Relaxed structures from a DFT study of these cases:
- a 2-atom Mg cluster on Al(111)
- a single Mg adatom on Al(111)
- a 3-atom Mg cluster on Al(111)
- a 4-atom Mg cluster on Al(111)
- a 5-atom Mg cluster on Al(111)
- a 6-atom Mg cluster on Al(111)

They can include metastable forms and reference structures, such as a clean host or a free molecule. Learned potentials proposed many of the starting structures, and made any amorphous part.

A slab (Al64Mg3), relaxed in r2SCAN+rVV10 with the first 32 atoms held:
67
Lattice="11.284 0 0 5.642 9.7722 0 0 0 25.4" pbc="T T F"
Al 1.41 0.814 2
Al 4.232 0.814 2
Al 7.052 0.814 2
Al 9.874 0.814 2
Al 2.821 3.257 2
Al 5.642 3.257 2
Al 8.463 3.257 2
Al 11.284 3.257 2
Al 4.232 5.7 2
Al 7.052 5.7 2
Al 9.874 5.7 2
Al 12.694 5.7 2
Al 5.642 8.143 2
Al 8.463 8.143 2
Al 11.284 8.143 2
Al 14.105 8.143 2
Al 2.821 1.629 4.303
Al 5.642 1.629 4.303
Al 8.463 1.629 4.303
Al 11.284 1.629 4.303
Al 4.232 4.072 4.303
Al 7.052 4.072 4.303
Al 9.874 4.072 4.303
Al 12.694 4.072 4.303
Al 5.642 6.515 4.303
Al 8.463 6.515 4.303
Al 11.284 6.515 4.303
Al 14.105 6.515 4.303
Al 7.052 8.958 4.303
Al 9.874 8.958 4.303
Al 12.694 8.958 4.303
Al 15.516 8.958 4.303
Al 0.002 0.002 6.594
Al 4.229 2.442 6.591
Al 7.06 2.443 6.59
Al 9.88 2.456 6.599
Al 12.693 2.454 6.6
Al 5.645 4.894 6.591
Al 8.47 4.891 6.601
Al 11.286 4.891 6.595
Al 14.103 4.89 6.6
Al 7.067 7.328 6.599
Al 9.879 7.329 6.595
Al 12.694 7.329 6.594
Al 15.506 7.329 6.598
Al 8.472 9.765 6.599
Al 11.286 9.77 6.6
Al 14.1 9.765 6.598
Al 1.457 0.838 8.896
Al 4.247 0.815 8.934
Al 7.046 0.814 8.932
Al 9.836 0.84 8.893
Al 2.827 3.269 8.936
Al 5.646 3.261 8.896
Al 8.464 3.271 8.934
Al 11.288 3.31 8.926
Al 4.227 5.696 8.934
Al 7.064 5.698 8.936
Al 9.882 5.705 8.916
Al 12.694 5.704 8.915
Al 5.643 8.1 8.89
Al 8.512 8.12 8.924
Al 11.288 8.141 8.915
Al 14.063 8.12 8.922
Mg 11.287 1.746 11.278
Mg 7.156 8.883 11.278
Mg 15.409 8.895 11.278

A slab (Al64Mg3), relaxed in r2SCAN+rVV10 with the first 32 atoms held:
67
Lattice="11.284 0 0 5.642 9.7722 0 0 0 25.4" pbc="T T F"
Al 1.41 0.814 2
Al 4.232 0.814 2
Al 7.052 0.814 2
Al 9.874 0.814 2
Al 2.821 3.257 2
Al 5.642 3.257 2
Al 8.463 3.257 2
Al 11.284 3.257 2
Al 4.232 5.7 2
Al 7.052 5.7 2
Al 9.874 5.7 2
Al 12.694 5.7 2
Al 5.642 8.143 2
Al 8.463 8.143 2
Al 11.284 8.143 2
Al 14.105 8.143 2
Al 2.821 1.629 4.303
Al 5.642 1.629 4.303
Al 8.463 1.629 4.303
Al 11.284 1.629 4.303
Al 4.232 4.072 4.303
Al 7.052 4.072 4.303
Al 9.874 4.072 4.303
Al 12.694 4.072 4.303
Al 5.642 6.515 4.303
Al 8.463 6.515 4.303
Al 11.284 6.515 4.303
Al 14.105 6.515 4.303
Al 7.052 8.958 4.303
Al 9.874 8.958 4.303
Al 12.694 8.958 4.303
Al 15.516 8.958 4.303
Al 1.434 2.438 6.578
Al 4.243 2.432 6.594
Al 7.045 2.435 6.601
Al 9.869 2.459 6.56
Al 2.832 4.878 6.574
Al 5.645 4.877 6.581
Al 8.451 4.896 6.582
Al 11.28 4.896 6.576
Al 4.241 7.321 6.578
Al 7.053 7.331 6.594
Al 9.871 7.34 6.592
Al 12.678 7.329 6.588
Al 5.659 9.756 6.573
Al 8.475 9.77 6.589
Al 11.287 9.766 6.605
Al 14.093 9.765 6.573
Al 9.896 0.826 8.788
Al 11.317 3.263 8.832
Al 1.431 0.812 8.899
Al 4.239 0.81 8.921
Al 2.847 3.244 8.909
Al 5.635 3.249 8.913
Al 8.416 3.298 8.89
Al 4.244 5.684 8.889
Al 7.02 5.721 8.905
Al 9.817 5.742 8.877
Al 12.733 5.702 8.875
Al 5.62 8.149 8.949
Al 11.258 8.141 8.937
Al 14.078 8.08 8.851
Al 8.44 8.16 8.911
Al 7.051 0.803 8.95
Mg 11.362 4.992 11.21
Mg 14.579 9.385 11.222
Mg 9.97 2.373 11.255

A slab (Al64Mg3), relaxed in r2SCAN+rVV10 with the first 32 atoms held:
67
Lattice="11.284 0 0 5.642 9.7722 0 0 0 25.4" pbc="T T F"
Al 1.41 0.814 2
Al 4.232 0.814 2
Al 7.052 0.814 2
Al 9.874 0.814 2
Al 2.821 3.257 2
Al 5.642 3.257 2
Al 8.463 3.257 2
Al 11.284 3.257 2
Al 4.232 5.7 2
Al 7.052 5.7 2
Al 9.874 5.7 2
Al 12.694 5.7 2
Al 5.642 8.143 2
Al 8.463 8.143 2
Al 11.284 8.143 2
Al 14.105 8.143 2
Al 2.821 1.629 4.303
Al 5.642 1.629 4.303
Al 8.463 1.629 4.303
Al 11.284 1.629 4.303
Al 4.232 4.072 4.303
Al 7.052 4.072 4.303
Al 9.874 4.072 4.303
Al 12.694 4.072 4.303
Al 5.642 6.515 4.303
Al 8.463 6.515 4.303
Al 11.284 6.515 4.303
Al 14.105 6.515 4.303
Al 7.052 8.958 4.303
Al 9.874 8.958 4.303
Al 12.694 8.958 4.303
Al 15.516 8.958 4.303
Al 2.832 0.016 6.574
Al 5.654 0.002 6.586
Al 8.462 0.01 6.582
Al 11.279 0.025 6.574
Al 7.06 2.446 6.587
Al 4.236 2.459 6.575
Al 9.875 2.453 6.593
Al 12.692 2.457 6.586
Al 5.646 4.884 6.589
Al 8.472 4.879 6.588
Al 11.285 4.886 6.593
Al 14.103 4.889 6.593
Al 7.058 7.316 6.557
Al 9.89 7.321 6.576
Al 12.699 7.316 6.586
Al 15.504 7.317 6.57
Al 5.64 8.148 8.773
Al 8.476 8.116 8.823
Al 7.051 0.828 8.915
Al 9.875 0.823 8.925
Al 1.418 0.853 8.906
Al 4.247 0.86 8.873
Al 2.818 3.271 8.898
Al 5.657 3.262 8.899
Al 8.468 3.256 8.917
Al 11.275 3.262 8.914
Al 4.221 5.66 8.905
Al 7.058 5.687 8.906
Al 9.88 5.69 8.915
Al 12.686 5.679 8.918
Al 11.326 8.123 8.899
Al 14.072 8.161 8.878
Mg 15.559 7.429 11.191
Mg 9.932 8.903 11.218
Mg 6.958 8.774 11.259

A slab (Al64Mg3, net moment 0.2 μB), relaxed in r2SCAN+rVV10 with the first 32 atoms held:
67
Lattice="11.284 0 0 5.642 9.7722 0 0 0 25.4" pbc="T T F"
Al 1.41 0.814 2
Al 4.232 0.814 2
Al 7.052 0.814 2
Al 9.874 0.814 2
Al 2.821 3.257 2
Al 5.642 3.257 2
Al 8.463 3.257 2
Al 11.284 3.257 2
Al 4.232 5.7 2
Al 7.052 5.7 2
Al 9.874 5.7 2
Al 12.694 5.7 2
Al 5.642 8.143 2
Al 8.463 8.143 2
Al 11.284 8.143 2
Al 14.105 8.143 2
Al 2.821 1.629 4.303
Al 5.642 1.629 4.303
Al 8.463 1.629 4.303
Al 11.284 1.629 4.303
Al 4.232 4.072 4.303
Al 7.052 4.072 4.303
Al 9.874 4.072 4.303
Al 12.694 4.072 4.303
Al 5.642 6.515 4.303
Al 8.463 6.515 4.303
Al 11.284 6.515 4.303
Al 14.105 6.515 4.303
Al 7.052 8.958 4.303
Al 9.874 8.958 4.303
Al 12.694 8.958 4.303
Al 15.516 8.958 4.303
Al 0 0 6.588
Al 2.822 0 6.588
Al 5.645 0.007 6.595
Al 8.46 0.007 6.594
Al 1.411 2.444 6.588
Al 4.234 2.444 6.593
Al 7.053 2.446 6.601
Al 9.872 2.444 6.593
Al 2.829 4.886 6.595
Al 5.644 4.885 6.601
Al 8.46 4.885 6.6
Al 11.276 4.886 6.594
Al 4.236 7.323 6.594
Al 7.053 7.327 6.593
Al 9.869 7.323 6.594
Al 12.695 7.329 6.606
Al 1.411 0.814 8.906
Al 4.225 0.824 8.909
Al 7.053 0.825 8.937
Al 9.88 0.825 8.909
Al 2.826 3.247 8.909
Al 11.278 3.247 8.909
Al 5.643 3.258 8.923
Al 8.462 3.258 8.922
Al 4.241 5.695 8.937
Al 7.052 5.699 8.922
Al 9.863 5.694 8.936
Al 12.694 5.653 8.886
Al 5.654 8.144 8.909
Al 8.451 8.144 8.909
Al 11.243 8.167 8.886
Al 14.147 8.168 8.884
Mg 12.702 7.332 11.18
Mg 12.639 7.369 14.144
Mg 12.535 7.423 17.326

A slab (Al64Mg3, net moment 0.2 μB), relaxed in r2SCAN+rVV10 with the first 32 atoms held:
67
Lattice="11.284 0 0 5.642 9.7722 0 0 0 25.4" pbc="T T F"
Al 1.41 0.814 2
Al 4.232 0.814 2
Al 7.052 0.814 2
Al 9.874 0.814 2
Al 2.821 3.257 2
Al 5.642 3.257 2
Al 8.463 3.257 2
Al 11.284 3.257 2
Al 4.232 5.7 2
Al 7.052 5.7 2
Al 9.874 5.7 2
Al 12.694 5.7 2
Al 5.642 8.143 2
Al 8.463 8.143 2
Al 11.284 8.143 2
Al 14.105 8.143 2
Al 2.821 1.629 4.303
Al 5.642 1.629 4.303
Al 8.463 1.629 4.303
Al 11.284 1.629 4.303
Al 4.232 4.072 4.303
Al 7.052 4.072 4.303
Al 9.874 4.072 4.303
Al 12.694 4.072 4.303
Al 5.642 6.515 4.303
Al 8.463 6.515 4.303
Al 11.284 6.515 4.303
Al 14.105 6.515 4.303
Al 7.052 8.958 4.303
Al 9.874 8.958 4.303
Al 12.694 8.958 4.303
Al 15.516 8.958 4.303
Al 0.001 0 6.595
Al 2.821 0 6.594
Al 5.641 -0.001 6.596
Al 8.463 0.01 6.589
Al 1.411 2.442 6.595
Al 4.231 2.443 6.595
Al 7.055 2.444 6.594
Al 9.871 2.444 6.594
Al 2.822 4.887 6.601
Al 5.651 4.881 6.589
Al 8.463 4.884 6.594
Al 11.275 4.881 6.588
Al 4.231 7.329 6.602
Al 7.053 7.33 6.595
Al 9.874 7.33 6.596
Al 12.695 7.329 6.601
Al 1.411 0.814 8.913
Al 4.231 0.814 8.913
Al 7.046 0.828 8.911
Al 9.88 0.828 8.911
Al 5.651 3.244 8.911
Al 11.275 3.244 8.911
Al 2.821 3.26 8.935
Al 8.463 3.257 8.92
Al 4.275 5.675 8.895
Al 7.068 5.699 8.911
Al 9.857 5.699 8.911
Al 12.65 5.675 8.888
Al 5.64 8.142 8.934
Al 8.463 8.144 8.913
Al 11.287 8.141 8.937
Al 14.105 8.194 8.891
Mg 14.099 6.512 11.182
Mg 13.815 6.607 14.139
Mg 13.493 6.694 17.342

A slab (Al64Mg3), relaxed in RPBE with the first 32 atoms held:
67
Lattice="11.4993 0 0 5.7497 9.9587 0 0 0 25.8846" pbc="T T F"
Al 1.437 0.83 2.038
Al 4.313 0.83 2.038
Al 7.187 0.83 2.038
Al 10.062 0.83 2.038
Al 2.875 3.319 2.038
Al 5.75 3.319 2.038
Al 8.624 3.319 2.038
Al 11.499 3.319 2.038
Al 4.313 5.809 2.038
Al 7.187 5.809 2.038
Al 10.062 5.809 2.038
Al 12.936 5.809 2.038
Al 5.75 8.298 2.038
Al 8.625 8.298 2.038
Al 11.499 8.298 2.038
Al 14.374 8.298 2.038
Al 2.875 1.66 4.385
Al 5.75 1.66 4.385
Al 8.625 1.66 4.385
Al 11.499 1.66 4.385
Al 4.313 4.15 4.385
Al 7.187 4.15 4.385
Al 10.062 4.15 4.385
Al 12.936 4.15 4.385
Al 5.75 6.639 4.385
Al 8.625 6.639 4.385
Al 11.499 6.639 4.385
Al 14.374 6.639 4.385
Al 7.187 9.129 4.385
Al 10.062 9.129 4.385
Al 12.936 9.129 4.385
Al 15.812 9.129 4.385
Al 0 0 6.704
Al 2.874 0.001 6.705
Al 5.753 0.006 6.706
Al 8.619 0.006 6.705
Al 1.437 2.489 6.705
Al 4.31 2.489 6.695
Al 7.187 2.478 6.735
Al 10.062 2.489 6.694
Al 2.882 4.979 6.706
Al 5.74 4.985 6.735
Al 8.633 4.984 6.738
Al 11.49 4.979 6.706
Al 4.315 7.461 6.705
Al 7.186 7.47 6.694
Al 10.057 7.461 6.706
Al 12.935 7.468 6.683
Al 5.703 3.292 9.05
Al 12.934 5.814 9.049
Al 11.502 8.294 9.049
Al 14.368 8.295 9.049
Al 1.437 0.83 9.054
Al 4.301 0.819 9.07
Al 7.186 0.765 9.099
Al 10.073 0.818 9.068
Al 2.86 3.316 9.071
Al 8.67 3.289 9.054
Al 11.512 3.314 9.069
Al 4.256 5.841 9.099
Al 10.112 5.838 9.102
Al 7.184 5.864 9.055
Al 5.744 8.315 9.067
Al 8.626 8.313 9.069
Mg 7.178 2.357 11.482
Mg 5.631 5.035 11.482
Mg 8.727 5.037 11.482

A slab (Al64Mg3), relaxed in PBEsol with the first 32 atoms held:
67
Lattice="11.3542 0 0 5.6771 9.833 0 0 0 25.558" pbc="T T F"
Al 1.419 0.819 2.012
Al 4.258 0.819 2.012
Al 7.096 0.819 2.012
Al 9.935 0.819 2.012
Al 2.838 3.277 2.012
Al 5.677 3.277 2.012
Al 8.516 3.277 2.012
Al 11.354 3.277 2.012
Al 4.258 5.735 2.012
Al 7.096 5.735 2.012
Al 9.935 5.735 2.012
Al 12.773 5.735 2.012
Al 5.677 8.194 2.012
Al 8.516 8.194 2.012
Al 11.354 8.194 2.012
Al 14.193 8.194 2.012
Al 2.838 1.639 4.33
Al 5.677 1.639 4.33
Al 8.516 1.639 4.33
Al 11.354 1.639 4.33
Al 4.258 4.097 4.33
Al 7.096 4.097 4.33
Al 9.935 4.097 4.33
Al 12.773 4.097 4.33
Al 5.677 6.556 4.33
Al 8.516 6.556 4.33
Al 11.354 6.556 4.33
Al 14.193 6.556 4.33
Al 7.096 9.014 4.33
Al 9.935 9.014 4.33
Al 12.773 9.014 4.33
Al 15.613 9.014 4.33
Al 0.007 0.004 6.634
Al 2.842 0.004 6.632
Al 5.68 0.007 6.626
Al 8.522 0.006 6.626
Al 7.101 2.447 6.639
Al 1.424 2.461 6.633
Al 4.257 2.458 6.619
Al 9.943 2.457 6.62
Al 2.846 4.916 6.627
Al 5.67 4.926 6.64
Al 8.528 4.924 6.643
Al 11.351 4.916 6.626
Al 4.267 7.377 6.627
Al 7.099 7.382 6.62
Al 9.933 7.373 6.625
Al 12.777 7.377 6.612
Al 5.645 3.259 8.922
Al 8.559 3.253 8.932
Al 7.097 5.787 8.934
Al 11.36 8.196 8.95
Al 1.427 0.824 8.955
Al 4.255 0.815 8.974
Al 7.104 0.768 8.959
Al 9.953 0.812 8.971
Al 2.833 3.279 8.974
Al 11.375 3.276 8.966
Al 12.777 5.741 8.95
Al 4.217 5.769 8.961
Al 9.979 5.763 8.969
Al 5.679 8.214 8.971
Al 8.525 8.215 8.964
Al 14.197 8.197 8.953
Mg 7.079 2.327 11.328
Mg 5.553 4.959 11.329
Mg 8.608 4.968 11.334

A slab (Al64Mg3), relaxed in RPBE with the first 32 atoms held:
67
Lattice="11.4993 0 0 5.7497 9.9587 0 0 0 25.8846" pbc="T T F"
Al 1.437 0.83 2.038
Al 4.313 0.83 2.038
Al 7.187 0.83 2.038
Al 10.062 0.83 2.038
Al 2.875 3.319 2.038
Al 5.75 3.319 2.038
Al 8.624 3.319 2.038
Al 11.499 3.319 2.038
Al 4.313 5.809 2.038
Al 7.187 5.809 2.038
Al 10.062 5.809 2.038
Al 12.936 5.809 2.038
Al 5.75 8.298 2.038
Al 8.625 8.298 2.038
Al 11.499 8.298 2.038
Al 14.374 8.298 2.038
Al 2.875 1.66 4.385
Al 5.75 1.66 4.385
Al 8.625 1.66 4.385
Al 11.499 1.66 4.385
Al 4.313 4.15 4.385
Al 7.187 4.15 4.385
Al 10.062 4.15 4.385
Al 12.936 4.15 4.385
Al 5.75 6.639 4.385
Al 8.625 6.639 4.385
Al 11.499 6.639 4.385
Al 14.374 6.639 4.385
Al 7.187 9.129 4.385
Al 10.062 9.129 4.385
Al 12.936 9.129 4.385
Al 15.812 9.129 4.385
Al -0.001 -0.001 6.688
Al 2.876 -0.001 6.688
Al 5.754 0.002 6.703
Al 8.62 0.002 6.702
Al 1.438 2.491 6.688
Al 4.314 2.491 6.694
Al 7.187 2.49 6.702
Al 10.061 2.491 6.694
Al 2.879 4.983 6.703
Al 5.75 4.979 6.702
Al 8.624 4.979 6.702
Al 11.495 4.983 6.703
Al 4.312 7.464 6.702
Al 7.187 7.468 6.694
Al 10.062 7.464 6.702
Al 12.937 7.469 6.732
Al 1.438 0.83 9.036
Al 4.305 0.84 9.044
Al 10.069 0.84 9.043
Al 2.88 3.309 9.044
Al 11.494 3.309 9.043
Al 5.762 8.3 9.043
Al 8.612 8.3 9.043
Al 7.187 0.841 9.08
Al 5.75 3.32 9.057
Al 8.623 3.32 9.056
Al 4.321 5.804 9.08
Al 7.187 5.808 9.056
Al 10.052 5.804 9.079
Al 12.936 5.757 9.055
Al 11.454 8.325 9.054
Al 14.42 8.326 9.053
Mg 12.941 7.472 11.386
Mg 12.876 7.506 14.436
Mg 12.77 7.565 17.737

A slab (Al64Mg3), relaxed in PBEsol with the first 32 atoms held:
67
Lattice="11.3542 0 0 5.6771 9.833 0 0 0 25.558" pbc="T T F"
Al 1.419 0.819 2.012
Al 4.258 0.819 2.012
Al 7.096 0.819 2.012
Al 9.935 0.819 2.012
Al 2.838 3.277 2.012
Al 5.677 3.277 2.012
Al 8.516 3.277 2.012
Al 11.354 3.277 2.012
Al 4.258 5.735 2.012
Al 7.096 5.735 2.012
Al 9.935 5.735 2.012
Al 12.773 5.735 2.012
Al 5.677 8.194 2.012
Al 8.516 8.194 2.012
Al 11.354 8.194 2.012
Al 14.193 8.194 2.012
Al 2.838 1.639 4.33
Al 5.677 1.639 4.33
Al 8.516 1.639 4.33
Al 11.354 1.639 4.33
Al 4.258 4.097 4.33
Al 7.096 4.097 4.33
Al 9.935 4.097 4.33
Al 12.773 4.097 4.33
Al 5.677 6.556 4.33
Al 8.516 6.556 4.33
Al 11.354 6.556 4.33
Al 14.193 6.556 4.33
Al 7.096 9.014 4.33
Al 9.935 9.014 4.33
Al 12.773 9.014 4.33
Al 15.613 9.014 4.33
Al -0.001 0 6.615
Al 2.84 0 6.615
Al 5.681 0.005 6.624
Al 8.512 0.005 6.624
Al 1.419 2.459 6.615
Al 4.259 2.459 6.62
Al 7.096 2.46 6.629
Al 9.934 2.459 6.62
Al 2.845 4.918 6.624
Al 5.678 4.916 6.629
Al 8.514 4.916 6.628
Al 11.348 4.918 6.624
Al 4.26 7.369 6.624
Al 7.096 7.373 6.62
Al 9.933 7.369 6.624
Al 12.774 7.375 6.643
Al 1.419 0.82 8.938
Al 4.251 0.829 8.945
Al 9.942 0.83 8.944
Al 2.844 3.267 8.945
Al 11.349 3.267 8.944
Al 12.773 5.685 8.933
Al 5.689 8.195 8.945
Al 8.504 8.195 8.944
Al 11.31 8.219 8.932
Al 14.238 8.22 8.931
Al 7.096 0.828 8.981
Al 5.678 3.278 8.957
Al 8.514 3.278 8.957
Al 4.265 5.732 8.981
Al 7.096 5.735 8.957
Al 9.927 5.731 8.98
Mg 12.778 7.377 11.217
Mg 12.711 7.414 14.205
Mg 12.604 7.472 17.422

A slab (Al64Mg4), relaxed in r2SCAN+rVV10 with the first 32 atoms held:
68
Lattice="11.284 0 0 5.642 9.7722 0 0 0 25.4" pbc="T T F"
Al 1.41 0.814 2
Al 4.232 0.814 2
Al 7.052 0.814 2
Al 9.874 0.814 2
Al 2.821 3.257 2
Al 5.642 3.257 2
Al 8.463 3.257 2
Al 11.284 3.257 2
Al 4.232 5.7 2
Al 7.052 5.7 2
Al 9.874 5.7 2
Al 12.694 5.7 2
Al 5.642 8.143 2
Al 8.463 8.143 2
Al 11.284 8.143 2
Al 14.105 8.143 2
Al 2.821 1.629 4.303
Al 5.642 1.629 4.303
Al 8.463 1.629 4.303
Al 11.284 1.629 4.303
Al 4.232 4.072 4.303
Al 7.052 4.072 4.303
Al 9.874 4.072 4.303
Al 12.694 4.072 4.303
Al 5.642 6.515 4.303
Al 8.463 6.515 4.303
Al 11.284 6.515 4.303
Al 14.105 6.515 4.303
Al 7.052 8.958 4.303
Al 9.874 8.958 4.303
Al 12.694 8.958 4.303
Al 15.516 8.958 4.303
Al 2.827 0.008 6.578
Al 5.647 0.006 6.592
Al 8.467 0.002 6.587
Al 11.278 0.003 6.591
Al 4.239 2.432 6.599
Al 7.055 2.441 6.584
Al 9.874 2.437 6.591
Al 12.686 2.438 6.579
Al 5.646 4.889 6.583
Al 8.468 4.877 6.574
Al 11.294 4.888 6.578
Al 14.099 4.899 6.599
Al 7.047 7.338 6.575
Al 9.882 7.335 6.567
Al 12.702 7.331 6.592
Al 15.515 7.332 6.584
Al 2.814 3.254 8.841
Al 1.407 0.764 8.891
Al 4.244 0.768 8.919
Al 7.067 0.805 8.916
Al 9.866 0.81 8.908
Al 5.68 3.236 8.876
Al 8.472 3.255 8.922
Al 11.239 3.28 8.891
Al 4.231 5.745 8.875
Al 7.11 5.733 8.862
Al 9.876 5.714 8.875
Al 12.66 5.735 8.919
Al 8.476 8.139 8.875
Al 11.291 8.148 8.909
Al 5.644 8.152 8.922
Al 14.103 8.161 8.916
Mg 12.576 2.373 11.237
Mg 5.816 4.99 11.215
Mg 4.331 2.354 11.306
Mg 14.076 5.016 11.306

A slab (Al64Mg4), relaxed in r2SCAN+rVV10 with the first 32 atoms held:
68
Lattice="11.284 0 0 5.642 9.7722 0 0 0 25.4" pbc="T T F"
Al 1.41 0.814 2
Al 4.232 0.814 2
Al 7.052 0.814 2
Al 9.874 0.814 2
Al 2.821 3.257 2
Al 5.642 3.257 2
Al 8.463 3.257 2
Al 11.284 3.257 2
Al 4.232 5.7 2
Al 7.052 5.7 2
Al 9.874 5.7 2
Al 12.694 5.7 2
Al 5.642 8.143 2
Al 8.463 8.143 2
Al 11.284 8.143 2
Al 14.105 8.143 2
Al 2.821 1.629 4.303
Al 5.642 1.629 4.303
Al 8.463 1.629 4.303
Al 11.284 1.629 4.303
Al 4.232 4.072 4.303
Al 7.052 4.072 4.303
Al 9.874 4.072 4.303
Al 12.694 4.072 4.303
Al 5.642 6.515 4.303
Al 8.463 6.515 4.303
Al 11.284 6.515 4.303
Al 14.105 6.515 4.303
Al 7.052 8.958 4.303
Al 9.874 8.958 4.303
Al 12.694 8.958 4.303
Al 15.516 8.958 4.303
Al 2.821 0.01 6.594
Al 5.642 0.001 6.58
Al 8.466 0.001 6.596
Al 11.289 0.017 6.588
Al 1.415 2.442 6.583
Al 4.231 2.445 6.59
Al 7.055 2.446 6.58
Al 9.876 2.454 6.58
Al 2.826 4.886 6.582
Al 5.634 4.884 6.592
Al 8.466 4.887 6.59
Al 11.291 4.884 6.573
Al 7.062 7.326 6.591
Al 9.875 7.329 6.589
Al 12.69 7.326 6.579
Al 15.507 7.321 6.587
Al 4.238 0.828 8.917
Al 7.054 0.817 8.904
Al 1.414 0.862 8.919
Al 9.869 0.874 8.9
Al 5.634 3.248 8.915
Al 2.823 3.259 8.908
Al 8.462 3.266 8.924
Al 11.297 3.271 8.883
Al 4.194 5.678 8.916
Al 7.044 5.66 8.886
Al 9.922 5.676 8.88
Al 12.693 5.689 8.882
Al 11.282 8.146 8.921
Al 14.059 8.124 8.902
Al 5.636 8.151 8.85
Al 8.499 8.171 8.89
Mg 8.616 6.413 11.232
Mg 15.387 9.045 11.25
Mg 5.593 6.401 11.313
Mg 7.134 9.055 11.316

A slab (Al64Mg4, net moment 0.5 μB), relaxed in r2SCAN+rVV10 with the first 32 atoms held:
68
Lattice="11.284 0 0 5.642 9.7722 0 0 0 25.4" pbc="T T F"
Al 1.41 0.814 2
Al 4.232 0.814 2
Al 7.052 0.814 2
Al 9.874 0.814 2
Al 2.821 3.257 2
Al 5.642 3.257 2
Al 8.463 3.257 2
Al 11.284 3.257 2
Al 4.232 5.7 2
Al 7.052 5.7 2
Al 9.874 5.7 2
Al 12.694 5.7 2
Al 5.642 8.143 2
Al 8.463 8.143 2
Al 11.284 8.143 2
Al 14.105 8.143 2
Al 2.821 1.629 4.303
Al 5.642 1.629 4.303
Al 8.463 1.629 4.303
Al 11.284 1.629 4.303
Al 4.232 4.072 4.303
Al 7.052 4.072 4.303
Al 9.874 4.072 4.303
Al 12.694 4.072 4.303
Al 5.642 6.515 4.303
Al 8.463 6.515 4.303
Al 11.284 6.515 4.303
Al 14.105 6.515 4.303
Al 7.052 8.958 4.303
Al 9.874 8.958 4.303
Al 12.694 8.958 4.303
Al 15.516 8.958 4.303
Al 0.008 0.005 6.579
Al 5.635 0.005 6.579
Al 8.463 0 6.565
Al 1.414 2.446 6.588
Al 4.229 2.446 6.587
Al 7.044 2.449 6.578
Al 9.881 2.449 6.579
Al 2.822 4.883 6.587
Al 5.647 4.889 6.584
Al 8.463 4.896 6.596
Al 11.28 4.889 6.584
Al 4.232 7.32 6.578
Al 7.06 7.325 6.596
Al 9.867 7.326 6.595
Al 12.695 7.321 6.579
Al 8.464 9.768 6.583
Al 1.408 0.829 8.916
Al 4.236 0.83 8.914
Al 7.055 0.815 8.89
Al 9.873 0.814 8.888
Al 5.632 3.25 8.915
Al 8.463 3.203 8.856
Al 11.295 3.249 8.916
Al 2.822 3.258 8.884
Al 4.22 5.696 8.914
Al 7.023 5.684 8.911
Al 9.906 5.685 8.903
Al 12.71 5.697 8.914
Al 14.106 8.146 8.89
Al 5.594 8.171 8.856
Al 8.465 8.18 8.901
Al 11.335 8.173 8.858
Mg 8.479 4.652 11.26
Mg 10.068 7.447 11.259
Mg 6.86 7.462 11.26
Mg 8.452 6.505 13.6

A slab (Al64Mg4, net moment 0.6 μB), relaxed in r2SCAN+rVV10 with the first 32 atoms held:
68
Lattice="11.284 0 0 5.642 9.7722 0 0 0 25.4" pbc="T T F"
Al 1.41 0.814 2
Al 4.232 0.814 2
Al 7.052 0.814 2
Al 9.874 0.814 2
Al 2.821 3.257 2
Al 5.642 3.257 2
Al 8.463 3.257 2
Al 11.284 3.257 2
Al 4.232 5.7 2
Al 7.052 5.7 2
Al 9.874 5.7 2
Al 12.694 5.7 2
Al 5.642 8.143 2
Al 8.463 8.143 2
Al 11.284 8.143 2
Al 14.105 8.143 2
Al 2.821 1.629 4.303
Al 5.642 1.629 4.303
Al 8.463 1.629 4.303
Al 11.284 1.629 4.303
Al 4.232 4.072 4.303
Al 7.052 4.072 4.303
Al 9.874 4.072 4.303
Al 12.694 4.072 4.303
Al 5.642 6.515 4.303
Al 8.463 6.515 4.303
Al 11.284 6.515 4.303
Al 14.105 6.515 4.303
Al 7.052 8.958 4.303
Al 9.874 8.958 4.303
Al 12.694 8.958 4.303
Al 15.516 8.958 4.303
Al 0.002 0 6.578
Al 2.819 0 6.58
Al 1.413 2.444 6.611
Al 4.231 2.447 6.581
Al 7.053 2.442 6.589
Al 9.874 2.446 6.578
Al 2.824 4.884 6.581
Al 5.64 4.885 6.582
Al 8.466 4.885 6.583
Al 11.283 4.885 6.58
Al 7.053 7.333 6.583
Al 9.877 7.331 6.591
Al 12.696 7.338 6.577
Al 15.514 7.331 6.589
Al 11.292 9.77 6.577
Al 14.099 9.769 6.576
Al 1.41 0.788 8.905
Al 4.279 0.791 8.855
Al 7.054 0.81 8.898
Al 9.828 0.788 8.854
Al 2.845 3.272 8.919
Al 5.652 3.258 8.917
Al 8.455 3.256 8.915
Al 11.26 3.27 8.904
Al 4.237 5.71 8.917
Al 7.055 5.702 8.88
Al 9.874 5.709 8.919
Al 12.698 5.754 8.855
Al 5.637 8.138 8.915
Al 8.471 8.14 8.919
Al 11.291 8.148 8.896
Al 14.102 8.147 8.898
Mg 3.01 1.489 11.269
Mg 11.083 1.513 11.266
Mg 12.664 4.306 11.269
Mg 1.423 2.45 13.603
